Calculated properties

Task: estimate the HSE result for an As_N center in beta-Si3N4 (P63/m) (6h Wyckoff site, 3 Si neighbours, mean distance 1.74 Å) (remark: this charge state isn't settled).
Answer: nearest-neighbor As-Si distance (charge state -4) 2.36 Å and displacement of As from the lattice site in charge state -4 2.05 Å

Q: What does r²SCAN give for As on N's site in Si2ON2 (Cmc21) (remark: this charge state isn't settled)?
A: The nearest-neighbor As-Si distance (charge state -3) is 2.18 Å and the displacement of As from the lattice site in charge state -3 is 2.26 Å.

Q: What does HSE give for an As_i center in beta-MoSi2 (P6222)?
A: The nearest-neighbor As-Si distance (charge state -1) is 2.11 Å.